First-principles data

LC-ωPBE-D3(BJ)/SMD//B3LYP-D4 run on aqueous reaction C2H10O3Si3 (SMILES C[Si]1(C)O[SiH2]O[SiH2]O1) + H3PO4 → Si(CH3)2(OP(O)(OH)2)(OSiH2OSiH2OH), in pure water, 1 M undissociated molecules, continuum solvation only (remark: checked against only a few measurements) finished: ΔrG(25 °C) = -1.1 kJ mol⁻¹
r2SCAN+rVV10//rev-vdW-DF2 run on NH3(ads) → NH2(ads) + H(ads) on Rh(111) with 1.3 nm⁻² of preadsorbed hexafluoroacetylacetonate, 1.57 nm² cell, hfac: hexafluoroacetylacetonate (remark: the same calculation in rev-vdW-DF2 missed its lab check on clean surfaces' barriers; any barrier to entering the layer is left out; the slab's lower magnetic state isn't used) finished: apparent activation energy relative to the gas-phase reactant = -0.02 eV
r2SCAN + T-matrix and Boltzmann transport run on gallium nitride, bismuth replacing gallium (Bi_Ga), q = +2, without phonon-carrier scattering, orientational average (remark: this method missed its lab check on dopants that give free carriers; the defect's scattering is probably a little low) finished: κL at 300 K with 1 × 10¹⁷ defects/cm³ = 239 W/(m·K), lattice component of the thermal conductivity at 300 K with 1 × 10¹⁸ defects per cm³ = 231 W/(m·K), κph (T = 300 K, n_def = 1 × 10¹⁹ cm⁻³) = 186 W/(m·K), κ_latt(300 K) at a defect concentration of 1×10²⁰ cm⁻³ = 89.9 W/(m·K), lattice thermal conductivity (LTC) with 1 × 10^21 defects/cm^3 at T = 300 K = 28.3 W/(m·K)
HSE06 ΔSCF on r2SCAN+rVV10 geometries run on hydroxylated monoclinic (-111) HfO2 with surface densities of 2.3 × 10¹⁴ cm⁻² terminal OH, 2.3 × 10¹⁴ cm⁻² bridging OH and 2.3 × 10¹⁴ cm⁻² H2O, C atom (in C4F5; bonded to 2 C and F; C-C 1.35 to 1.43 Å, C-F 1.37 Å) of reacted hexafluorobutadiene (split into F (on Hf) and C4F5 (on O)), surface coverage 0.76 nm⁻² (remark: its lab check passed, but had no case like this; other products may be lower) finished: C 1s BE (vs. E_vac of the adsorbate-free surface, one-point calibration to experiment) = 291.51 eV
ωB97X-D3(BJ) run on gas-phase protonolysis TS for GeCl4 + (CH3)2NNH2 → GeCl3NHN(CH3)2 + HCl, S = 0 pathway finished: modulus of the imaginary frequency ω‡ = 135 1/cm, Hirshfeld group charge Q of the atoms originating from the first reactant = -0.30 e
PBEsol run on α-cristobalite SiO2(101) surface with 4.9 single silanol groups per nm², band of the Si-O stretch of OH bonded to Si (mixed with the bend of OH bonded to Si; motion of the slab's own bonds; 10 modes per cell) at the reacting site before the step O-H* + RuCpEt(CO)2 → O-Ru(C5H5)(CO)2* + C2H6, in-plane cell area of 1.6 nm² finished: mean bond length ⟨r⟩ of the stretching bonds = 1.642 angstrom
r2SCAN+rVV10 run on adsorbate-free Mo(110), band of the rock of CH3 bonded to Mo and Si (the 2nd highest in wavenumber of 3 such; 2 modes per cell) at the reacting site before the step Cl* + SiMe3* → SiMe3Cl (earlier: SiMe3Cl dissociates at its bond to Cl), in-plane cell area of 1.1 nm² (remark: such values missed their lab check in r2SCAN+rVV10) finished: intensity-weighted mean harmonic frequency = 763 1/cm, harmonic vibrational frequency upon H-to-D isotopic substitution = 617 1/cm
rev-vdW-DF2 run on CH3CH2I(ads) → C2H5(ads) + I(ads) on Ir(111) at a CO precoverage of 7.8 nm⁻², in-plane cell area 1.03 nm² (remark: not checked against measurements; the layer rearranges into a higher form than its reference, and a lower one may exist) finished: reaction energy with each species adsorbed separately = -0.71 eV
r2SCAN run on corundum (aluminum oxide), hafnium–germanium defect pair (Hf_Al–Ge_Al), most stable geometry for each charge state (remark: not checked against measurements) finished: relaxation volume in charge state -1 with the Fermi level at the valence band maximum = 23.3 Å³, relaxation volume at charge -1, Fermi level at the bottom of the conduction band = 15.4 Å³
r2SCAN run on ruthenium(IV) oxide [#136], chlorine trapped by the ruthenium vacancy, chlorine with 1 O in its first coordination shell (remark: run without spin, though r2SCAN would give the crystal moments) finished: partial charge on chlorine from Bader analysis = 0.54 e, chlorine atomic volume V from Bader partitioning = 14.2 Å³
HSE06 on r2SCAN geometries run on amorphous In2O3, O atom (bonded to 3 In; 3.70 Å from the defect) at interstitial H (charge -1; as H on metal; nearest metals In at 1.9 Å, In at 2.7 Å, In at 2.9 Å, In at 3.1 Å and In at 3.2 Å) (remark: such values missed their lab check; a learned potential made the glass; usually not the lowest form at this charge; the sign means little, as η is near 1) finished: ¹⁷O quadrupole coupling constant (C_Q) = 2.01 MHz
r2SCAN+rVV10 run on layered hexagonal (held flat) GaN with P on 2.08% of the anion sites, stress-free, Ga48PN47 cell finished: mean net Bader charge of Ga = 1.69 e, mean net Bader charge of N = -1.70 e, mean net Bader charge of P = -1.15 e
r2SCAN+rVV10 run on amorphous AlOF, ligand transfer F* + B(CH3)3 → CH3* + BF(CH3)2, which hands CH3 to a top Al atom (originally bonded to 4 F and 2 O), 1.39 nm² cell (remark: this method missed its lab check on barriers; includes a rearrangement after desorption; one site of one small amorphous model; the starting site has a lower form) finished: overall energy barrier, desorption included (largest energy rise from any state to any later state) = 1.49 eV
binary-encounter-Bethe (BEB) theory on Hartree-Fock orbitals with an ωB97M-V threshold run on gaseous PN, name: phosphorus mononitride (remark: this method missed its lab check) finished: peak electron-impact TICS = 4.95 Å²
PBEsol on HSE06 geometries run on monoclinic zirconium dioxide, silicon–calcium defect pair (Si_Zr–Ca_Zr), charge -1, spin 1/2, about C1 symmetry, nucleus: O with 1 O at 2.13 Å and 3 Zr at 2.18 to 2.26 Å, with the most spin (remark: this charge is never the stable one) finished: isotropic hyperfine parameter a for ¹⁷O = -49.0 MHz, electron–nuclear dipolar coupling constant T for ¹⁷O (A∥ = A_iso + 2T) = -85.2 MHz, ¹⁷O quadrupole coupling constant = -8.49 MHz, N↑ − N↓ in the atom's Voronoi cell = 0.555 electrons
TASK on r2SCAN+rVV10 geometries run on a shorted capacitor of polar (Pca21) Hf0.5Zr0.5O2 (001) between Al(111) electrodes, 8 cation planes thick, ordered alloy, fcc Al strained to fit the film, abrupt single-domain model, polarization counted from cubic fluorite (remark: not checked against measurements; the electrode is strained by up to 6.9%) finished: electric field across the film thickness (negative when opposing the polarisation) = 1.4 MV/cm
RPBE at r2SCAN's lattice run on 4H-silicon carbide, sulfur replacing silicon (S_Si), 4H polytype, charge -1, Cs symmetry, atom: the defect's S, with 3 C as neighbours finished: largest wavenumber from the one-atom partial Hessian (rest of the 96-site supercell frozen, one k-point) = 367 1/cm
r2SCAN run on P6_3mc ZnO with a substitutional La_Zn concentration of 5.9×10²⁰ cm⁻³ (1.39% of Zn sites), neutral dopants in a periodic supercell, undoped r2SCAN lattice parameters, without SOC (remark: not checked against measurements) finished: energy shift of the top of the valence band on doping, with the cores of the host atoms lined up = -0.006 eV, Bloch spectral weight of the VB edge = 95 %, VBM weight on La = 0.0 %, doping-induced conduction band edge shift (aligned at the host cores) = 0.026 eV, retained spectral weight at the conduction band minimum (CBM) = 96 %, La character of the CBM = 0.5 %
HSE06 run on gallium arsenide, tantalum replacing gallium (Ta_Ga), charge +1, spin 1/2, about D2d symmetry, nucleus: As with 3 Ga at 2.48 to 2.50 Å and 1 Ta at 2.50 Å, 2.5 Å from the atom with the most spin, mean of 4 alike finished: arsenic-75 quadrupolar coupling constant CQ = -73.6 MHz, quadrupole asymmetry parameter = 0.14, N↑ − N↓ in the atom's Voronoi cell = 0.004 electrons, s-projected spin magnetization within the atom's PAW sphere = -0.002 electrons, site-projected net spin of p character (PAW sphere) = -0.019 electrons, integrated d spin density inside the atomic PAW sphere = 0.006 electrons
PBEsol on HSE06 geometries run on silicon, tellurium–germanium defect pair (Te_Si–Ge_Si), charge +1, spin 1/2, about C3v symmetry, nucleus: Si with 3 Si at 2.33 to 2.34 Å and 1 Te at 2.64 Å, 4.39 Å from the atom with the most spin, mean of 3 alike (remark: probably depends on the cell's size; sensitive to the k-mesh) finished: N↑ − N↓ in the atom's Voronoi cell = 0.068 electrons
rev-vdW-DF2 run on layer of atomic F on the Si-terminated C49-TiSi2(021) surface, axes a < c < b, 4.9 F atoms/nm² (remark: this method missed its lab check on pure metals; the real surface would probably be partly covered by its own adatoms) finished: integral adsorption energy per F atom relative to gaseous HF − ½ H2, negative if exothermic = -1.29 eV
r2SCAN+rVV10 run on MoO2Cl2 adsorbed on AlN(0001), with OH on three in four of the top Al atoms and H2O on the rest, coverage 1.00 per nm², intact (remark: not checked against measurements; the slab has an unscreened polarization field; the surface is metastable, as it has a lower form) finished: adsorption energy, negative when adsorption is favourable = -0.95 eV
rev-vdW-DF2 run on HCl on CoSi2(111) with Si termination and an Cl precoverage of 9.0 per nm², in-plane cell area 1.12 nm² (remark: the surface itself rearranges; may include a further rebuilding of the surface) finished: q_ads (Bader) = -0.01 e, change in work function due to adsorption = 0.34 eV, highest harmonic wavenumber of the adsorbate = 2801 1/cm
harmonic transition-state theory on r2SCAN+rVV10//rev-vdW-DF2 run on the reaction Ni(EtCp)2* → Ni(cyclo[C(CHCH3)CHCHCHCH])(EtCp)* + H* on Ni/Si-terminated NiSi(111) precovered with 3.9 I per nm², 1.54 nm² cell (remark: the same calculation in rev-vdW-DF2 missed its lab check on clean surfaces' barriers; the layer rearranges into a higher form than its reference, and a lower one may exist; any barrier to entering the layer is left out; may be too fast, as any rise to the separated fragments isn't counted) finished: log10 of the probability of reaction per impinging gas molecule at 300 °C, provided the layer does not block it = -1.5